DFT results

crystal  symmetry  method  cell volume per atom [Å^3/atom]
GaIBr4Cl4  C2  rev-vdW-DF2  32.1
ThCl  P4/nmm  r²SCAN  28.6